Simulation summary

75SiO2–25Al2O3 glass (mol%) by r²SCAN+rVV10 (remark: a learned potential made the glass) → electronic dielectric constant 2.30, static dielectric constant 4.93